{"formula": "GaAs", "case": "F interstitial, charge state -1", "xc": "HSE06", "F self-force constant (same in all directions) [eV/Å²]": 3.3}
{"formula": "Pca2_1 ZrO₂:Ge with 6.25% Ge on the cation sublattice and 3.12% uncompensated O vacancies on the O sublattice", "case": "mechanically free, single SQS configuration Zr₃₀Ge₂O₆₂, uniform polarization flip, spacer layers turn polar and polar layers turn into spacers", "xc": "HSE06 on r²SCAN+rVV10 geometries", "remark": "not checked against measurements", "activation barrier for ferroelectric switching [meV per formula unit]": 46.2}